formula & symmetry & case & functional & remark & result \\
\hline
zinc monoselenide & - & N replacing Se (N_{Se}), charge -1, Td symmetry, local vibrational mode: the only one, 3-fold degenerate & PBEsol at r2SCAN's lattice & - & harmonic vibrational frequency (64-site supercell, single k-point) 525 cm-1 \\
4H-carborundum & - & B replacing Si adjacent to Cl replacing C (B_{Si}–Cl_{C}), most stable geometry for each charge state & HSE06 & not checked against measurements & algebraically smallest eigenvalue of P_ij, the elastic dipole tensor, in the +2 charge state with E_F at the valence-band edge (positive if the crystal expands) -3.3 eV; P_2 (principal elastic dipole components ordered P_1 ≤ P_2 ≤ P_3, positive = expansive), q = +2, E_F = E_VBM 5.5 eV; highest principal component of the elastic dipole tensor, P_max (charge state +2, Fermi level at the valence band maximum, positive for expansion of the host) 12.7 eV \\
adsorbed Si₂Cl₆ → adsorbed SiCl₂SiCl₃ + adsorbed Cl on Ni/Si-terminated NiSi(111) bearing 1.9 acac ligands per nm² & - & 1.54 nm² cell, acac: acetylacetonate & harmonic transition-state theory on rev-vdW-DF2 & this method missed its lab check on clean surfaces' barriers; may be too fast, as any rise to the separated fragments isn't counted & base-10 logarithm of the forward reaction rate constant in s⁻¹ at 200 °C 3.0; base-10 logarithm of the forward reaction rate constant in s⁻¹ at 300 °C 4.6; base-10 logarithm of the forward reaction rate constant in s⁻¹ at 400 °C 5.7; log10 of the reactive sticking coefficient at 300 °C, neglecting site blocking by the layer -7.4 \\
near-interface As_Si defect on a Si DB site (three N neighbors) in the SiO₂/Si₃N₄ stack & - & depth in a-Si₃N₄ = 6.8 Å, relative to interface 1 & HSE06 & one site in one model & spin-only total magnetic moment of the supercell, charge state 0 0.00 μB; closest-neighbor bond length of the As atom, to N, charge state 0 1.874 Å; IAO charge on the arsenic atom (q = 0) 0.99 e \\
h-boron nitride & P6₃/mmc & B-on-N antisite defect adjacent to a N-on-B antisite defect (B_{N}–N_{B}), at the measured lattice, charge +1, spin 1/2, about Cs symmetry, nucleus: B with 2 N at 1.38 to 1.41 Å and 1 B at 1.69 Å, 2.41 Å from the atom with the most spin & r2SCAN on HSE06 geometries & - & nuclear quadrupole coupling constant of ¹¹B 4.29 MHz; Voronoi spin population of the atom 0.021 electrons \\
amorphous phase of InGaZnO₄ (3 K/ps quench) & - & O atom (of those within 4 Å) whose 1s level changes most at an O vacancy holding one H (charge +1) & HSE06 on r2SCAN geometries & such values missed their lab check; a learned potential made the glass; some sites include a lasting rearrangement of the glass & mean magnitude of the nuclear quadrupole coupling constant C_Q of ¹⁷O over the 3 sites bonded to 1 In, 1 Ga and 1 Zn 4.23 MHz \\
cadmium(II) telluride & - & F replacing Te (F_{Te}), total magnetic moment 1 μB for q = 0 and 0 μB for q = -1 & HISS & one charge is never the lowest (negative U); it has rearranged away from the named sites; one vibration describes it poorly; such barriers missed their lab check, and real ones can be far lower & classical electron-capture energy barrier from the crossing of the configuration-coordinate curves, initial charge 0 0.03 eV; E_b (Marcus), electron capture, q = 0 0.01 eV; activation barrier for capture of a hole at charge -1, Marcus model 0.05 eV \\
ferroelectric orthorhombic hafnium dioxide & - & C replacing O adjacent to Y replacing Hf (C_{O}–Y_{Hf}), charge 0, spin 1/2, on the O site with 4 Hf at a mean 2.18 Å, about C1 symmetry, nucleus: O with 1 C at 1.44 Å and 4 Hf at 2.16 to 2.74 Å, 1.44 Å from the atom with the most spin & r2SCAN on HSE06 geometries & the electron may be partly the host's own; in a test radical the isotropic part was over 25% off the all-electron value & ¹⁷O Fermi contact term -21.8 MHz; electron–nuclear dipolar coupling constant T for ¹⁷O (A∥ = A_iso + 2T) -16.9 MHz \\
Mg/Zr co-substituted AlN in the layered hexagonal phase, kept flat, with cation-site fractions of 16.7% and 16.7%, respectively & - & Al₃₂Mg₈Zr₈N₄₈ SQS supercell, one configuration, coherent with wurtzite (0001) at +1% biaxial strain & PBEsol & not checked against measurements & energy relative to the wz film 159.7 meV per formula unit \\
amorphous InGaO_x (In/Ga = 1/2) & - & Ga atom (bonded to 4 O at 1.81 to 1.89 Å), pristine, quenched model 4 & LAK on r2SCAN geometries & such values missed their lab check; a learned potential made the glass & ⁷¹Ga QCC (C_Q) -12.2 MHz \\
amorphous Ga-Zn oxide (Ga:Zn = 1:5) & - & O atom (bonded to 4 Zn at 1.87 to 2.13 Å), defect-free, quenched sample 5 & r2SCAN with semicore states & such values missed their lab check; a learned potential made the glass & ¹⁷O C_Q -1.84 MHz \\
loss of one H atom from adsorbed SiH₄ to the Co/Si-terminated CoSi₂(110) surface, leaving SiH₃* and H* & - & - & harmonic transition-state theory on optB88-vdW//rev-vdW-DF2 & the same calculation in rev-vdW-DF2 missed its lab check on barriers; it probably has a faster way to split; no saddle, as the path falls straight to the products; a reactant or product has no intact minimum & log10 of the site-normalized backward rate constant in s⁻¹ at unit coverages, 300 °C 7.1 \\
amorphous In-Ga-Zn oxide (In:Ga:Zn = 2:1:3) & - & Ga atom (bonded to 4 O; 3.39 Å from the defect) at interstitial H (charge +1; as a hydroxyl; nearest metals Zn at 2.4 Å, In at 2.7 Å, In at 2.7 Å, Zn at 2.9 Å and Zn at 3.0 Å) & HSE06 on r2SCAN geometries & such values missed their lab check; a learned potential made the glass & ⁷¹Ga QCC (C_Q) -10.4 MHz \\
C₂H₅-precovered Mo(110) (3.6 C₂H₅ per nm²) with adsorbed Zn(C₂H₅)₂ & - & supercell area of 1.12 nm² & optB88-vdW//rev-vdW-DF2 & the same calculation in rev-vdW-DF2 missed its lab check on clean surfaces; the layer rearranges into a higher form than its reference, and a lower one may exist; an adsorbed state may be short-lived & E_ad (negative = bound) -1.48 eV \\
wurtzite AlN & P63mc & Os on Al's site, charge +2, spin 1/2, about Cs symmetry, nucleus: Al with 4 N at 1.87 to 1.95 Å, 3.25 Å from the atom with the most spin, mean of 2 alike & DD-PBE0 on HSE06 geometries & the isotropic part lacks core polarization & isotropic ²⁷Al HFCC 6.37 MHz; ²⁷Al anisotropic hyperfine constant b (A∥ = a + 2b) 1.99 MHz \\
bond-breaking step CH₂NC* → CH₂* + CN* on η2-CuAl(001) (b < c < a) terminated in Al/Cu & - & - & harmonic transition-state theory on RPBE//rev-vdW-DF2 & - & base-10 logarithm of the forward reaction rate constant in s⁻¹ at 200 °C 3.8; base-10 logarithm of the forward reaction rate constant in s⁻¹ at 300 °C 5.7; base-10 logarithm of the forward reaction rate constant in s⁻¹ at 400 °C 7.0; log10 of the site-normalized backward rate constant in s⁻¹ at unit coverages, 300 °C -3.2 \\
•Ge≡Ge3 defect near the GeO₂/Ge(001) interface in model 2 & - & 2.3 Å into the Ge from interface 1, total charge 0, reaction: Ge• + H2 → Ge-H + H & RPBE & one path at one site in one model; not checked against measurements & reaction energy for infinitely separated reactants and products 1.69 eV \\
NH₂/NH-terminated β-Si₃N₄(0001) (6.0 NH₂ nm⁻², 6.0 NH nm⁻²) & - & band of the Si-N stretch of NH2 bonded to Si (2 modes per cell) at the reacting site before the step N-H* + SiMe2(NMe2)2 → N-SiMe2(NMe2)* + HNMe2, 1.5 nm² surface cell & rev-vdW-DF2 & not checked against measurements & I_IR per cell (E ⊥ surface) 40 km/mol \\
5-atom Cu cluster on the bare m-WO₃(001) surface & - & most stable structure that is 3D or stands on the surface & r2SCAN+rVV10 & - & shortest Cu-Cu bond length in the cluster 2.30 Å; shortest distance to a surface O atom 1.86 Å; total Bader charge of the cluster 1.66 e; sum of the Hirshfeld spin moments of the cluster atoms 0.7 μB; cluster/support interaction energy with the isolated cluster kept at its adsorbed geometry (positive for attraction) 6.37 eV \\
zircon-type hafnium(IV) silicate & - & P replacing Si adjacent to a Si-on-Hf antisite defect (P_{Si}–Si_{Hf}), charge 0, spin 1/2, about C1 symmetry, nucleus: Si with 3 O at 1.75 to 1.78 Å, part of the defect and with the most spin & HSE06 & the isotropic part lacks core polarization & Fermi-contact hyperfine coupling a for silicon-29 -2647 MHz; ²⁹Si anisotropic HFCC A_aniso (A∥ = A_iso + 2A_aniso) -46.6 MHz \\
amorphous GaZnO_x (Ga/Zn = 1/1) & - & Ga atom (bonded to 4 O at 1.81 to 1.91 Å), pristine, quenched model 7 & LAK on r2SCAN geometries & such values missed their lab check; a learned potential made the glass & ⁷¹Ga QCC (C_Q) 15.9 MHz \\
layered hexagonal (held flat) AlN with Si on 6.25% of the cation sites and compensating vacancies on 2.08% of the cation sites & - & clamped to the wurtzite phase's (0001) plane at +1% biaxial strain, one quasi-random Al44Si3N48 cell & HSE06 on r2SCAN+rVV10 geometries & this method missed its lab check & calculated energy gap (counting any defect levels) 4.61 eV \\
perovskite (SrHfO₃)_8 containing 1 substitutional C at Hf positions & - & stress-free P1 structure & r2SCAN+rVV10 & not checked against measurements & mean strontium–ligand distance 2.676 Å; shortest Sr bond length 2.428 Å; ECN of Sr 8.1; largest strontium shift from the ideal position 0.46 Å; mean hafnium–ligand distance 2.061 Å; shortest Hf bond length 1.889 Å \\
reaction Al(CH3)2Cl* → Al(CH3)Cl* + CH3* on Al-terminated RuAl(100) precovered with 1.9 chd per nm² & - & 1.61 nm² cell, chd: 1,3-cyclohexadiene & harmonic transition-state theory on optB88-vdW//rev-vdW-DF2 & the same calculation in rev-vdW-DF2 missed its lab check on clean surfaces' barriers; may be too fast, as any rise to the separated fragments isn't counted & base-10 logarithm of the forward reaction rate constant in s⁻¹ at 200 °C 4.0; base-10 logarithm of the forward reaction rate constant in s⁻¹ at 300 °C 5.6; base-10 logarithm of the forward reaction rate constant in s⁻¹ at 400 °C 6.8; log10 of the reactive sticking coefficient at 300 °C, neglecting site blocking by the layer 0.0 \\